{"compound": "MnCu₃Al₂", "space_group": "P4/mmm", "method": "MACE-MPA-0 (machine-learned potential)", "remark": "not the ground state", "lowest zone-center optical phonon frequency (negative if imaginary) [1/cm]": 108.5}